Computed values

The band of the Si-O stretch of OH bonded to Si (mixed with the motion of the slab's own bonds; the higher in wavenumber of 2 such; one mode per cell) at the reacting site after the step Mg-O-H* + HfCl4 → Mg-O-HfCl3* + HCl (earlier: MgCp2 binds at O-H and loses Cp as CpH, then H2O replaces the grafted group's Cp with OH, releasing CpH) on α-cristobalite SiO2(101) with 4.9 single silanols per nm² (1.6 nm² cell) was studied in DFT-PBEsol (remark: not checked against measurements; the product may have lower forms), where its infrared intensity (per cell, field normal to the surface) equals 10 km/mol.
Within DFT-PBEsol, the band of the O-H stretch of hydrogen-bonded OH bonded to two Zn (one mode per cell) at the reacting site before the step O-AlCl2* + H2O → O-AlCl(OH)* + HCl (earlier: AlCl3 monomer binds at O-H and loses Cl as HCl) on a-InGaZnO4 surface at a coverage of 6.9 OH/nm² (supercell cross-section 1.2 nm²) (remark: not checked against measurements; one small patch, and a learned potential made the glass) is found to have an infrared intensity (per cell, field normal to the surface) of 23 km/mol.
Within r2SCAN+rVV10, the band of the skeletal bend at W bonded to five F and three Ru (mixed with the Ru-F stretch of F bonded to Ru and W; the higher in wavenumber of 2 such; one mode per cell) at the reacting site after the step WF6 → WF5* + F* on bare (0001)-oriented Ru (supercell cross-section 1.0 nm²) (remark: not checked against measurements; the product may have lower forms) is found to have an infrared intensity (per cell, field normal to the surface) of 0.0 km/mol.
The band of the symmetric Mo-Cl stretch of Cl bonded to Mo and Rh (mixed with the Rh-Cl stretch of Cl bonded to Mo and Rh; one mode per cell) at the reacting site after the step MoCl5 → MoCl4* + Cl* on bare Rh(111) (1.0 nm² cell) was studied in DFT-PBEsol (remark: not checked against measurements; the product may have lower forms), where its infrared intensity (per cell, field normal to the surface) equals 2.9 km/mol.
The band of the wag of NH2 bonded to two Si (one mode per cell) at the reacting site after the step N-H* + MoF6 → N-MoF5* + HF on (0001)-oriented β-Si3N4 with 6.0 NH2 and 6.0 NH surface species per nm² (supercell cross-section 1.5 nm²) was studied in rev-vdW-DF2 (remark: not checked against measurements; other bonds also changed, which the equation doesn't show; the product may have lower forms), where its infrared intensity (per cell, field normal to the surface) equals 12 km/mol.
The band of the C-H stretch of CH3 bonded to N (the higher in wavenumber of 2 such; 2 modes per cell) at the reacting site before the step NMe2* → NMe* + CH3* (earlier: NMe2 is adsorbed alone) on bare (110)-oriented Mo (supercell cross-section 1.1 nm²) was studied in r2SCAN+rVV10 (remark: not checked against measurements), where its infrared intensity (per cell, field normal to the surface) equals 64 km/mol.
Within DFT-PBEsol, the band of the Hf-O stretch of OH bonded to two Hf (mixed with the antisymmetric W-F stretch of F bonded to Hf and W; antisymmetric Hf-O stretch of O bonded to three Hf and W; the lower in wavenumber of 2 such; one mode per cell) at the reacting site after the step O-H* + WF6 → O-WF5* + HF on hydroxylated monoclinic HfO2(-111), with 2.3 terminal OH and 2.3 bridging OH per nm² (1.3 nm² cell) (remark: not checked against measurements; other bonds also changed, which the equation doesn't show; the product may have lower forms; less sure, as it couples to atoms that were held) is found to have an infrared intensity (per cell, field normal to the surface) of 0.3 km/mol.
Within rev-vdW-DF2, the band of the rock of CH3 bonded to N (the 3rd highest in wavenumber of 3 such; one mode per cell) at the reacting site before the step NMe2* + H* → HNMe2 (earlier: HNMe2 dissociates at a bond to H) on bare (111)-oriented Ir (supercell cross-section 1.0 nm²) (remark: not checked against measurements) is found to have an infrared intensity (per cell, field normal to the surface) of 0.0 km/mol.